When Sr2GeSi2 (C2/m) is calculated with r2SCAN, the plasma frequency ωp is 3.01 eV, the rms Fermi velocity ⟨v_F²⟩^(1/2) is 4.79 ×10⁵ m/s, the interconnect figure of merit ρλ is 29.6 ×10⁻¹⁶ Ω m², the smallest principal plasma frequency is 1.62 eV, the largest principal plasma frequency is 4.34 eV and the product of bulk resistivity and mean free path (ρ0λ) along the optimal axis is 16.4 ×10⁻¹⁶ Ω m².

When trigonal SrHf(PO4)2 (P-3, No. 147) is calculated with r2SCAN, the electron density-of-states effective mass is 1.0 m_e, the electron effective density of states (Nc) at 300 K is 2.6e+19 per cm³, the energy separation between the two lowest conduction bands is 0.42 eV, the effective hole mass is 4.8 m_e, the hole density-of-states effective mass is 5.7 m_e and the VB effective density of states at 300 K is 3.4e+20 per cm³.

When monoclinic K2SrPbCl6 (P21/c, No. 14) is calculated with r2SCAN+rVV10, the energy above the convex hull is 40 meV per atom, the cohesion energy is 3.69 eV atom⁻¹, the mass density is 3.16 g/cm3 and the formation energy per atom including spin-orbit coupling is -2.177 eV atom⁻¹.

We ran r2SCAN on Y3Rh2Sn4 (C2/m) and found that its ρ × λ (worst axis) is 43.7 ×10⁻¹⁶ Ω m².

We ran r2SCAN on monoclinic Sr2Fe2As2N (C2/m, No. 12) and found that its elastic stiffness constant C44 is 35.4 GPa, its elastic stiffness constant C55 is 42.7 GPa, its elastic stiffness constant C66 is 38.9 GPa, its elastic stiffness constant C15 is -2.2 GPa, its elastic stiffness constant C25 is 14.9 GPa and its elastic stiffness constant C35 is -7.7 GPa.

We ran r2SCAN on CaMg3Pd (Cmmm) and found that its EFG tensor eigenvalue Vzz for Ca is -1.48 ×10²¹ V/m², its electric field gradient asymmetry η at the calcium nucleus is 0.27, its magnitude of the Ca quadrupole coupling constant is 1.46 MHz, its frequency of the uppermost Ca NQR line is 0.311 MHz, its EFG tensor eigenvalue Vzz for Pd is -4.17 ×10²¹ V/m² and its electric field gradient asymmetry η at the palladium nucleus is 0.11.

We ran r2SCAN on monoclinic Na3Cr2US6 (C2/m, No. 12) and found that its magnetic moment is 0.75 μ_B/atom.

When orthorhombic Hf2Fe2Co5 (Fmmm, No. 69) is calculated with r2SCAN, the ρ × λ (worst axis) is 22.6 ×10⁻¹⁶ Ω m² and the spin polarisation of the current is 59 %.

We ran r2SCAN+rVV10 on monoclinic Tl3Ba2UTe6 (C2/m, No. 12) and found that its electron band mass is 5.10 m_e.

We ran r2SCAN on Fe6CoIr (P4/mmm) and found that its D(EF) is 0.31 per eV per atom.

When MgAlF6 (Fm-3m) is calculated with r2SCAN, the magnetic moment is 0.12 μ_B/atom.

When Ca2BiF2 (I4/mmm) is calculated with r2SCAN, the calculated energy gap is 0.00 eV.